At the rigid-ion Morse (force field) level, ordered Sn₀.₂₅Si₀.₇₅O₂ [P4̄m2, tetragonal] shows a lowest zone-centre optic mode frequency (negative when imaginary) of -58.71 1/cm.
At the DFT (PBE) level, ZnMg₂O₃ [P6̄m2, hexagonal] (+2.4% strain along [11̄00], no Poisson relaxation) shows an elastic strain energy of 3.379 meV per atom and a σ (uniaxial, tension positive) of 4.179 GPa.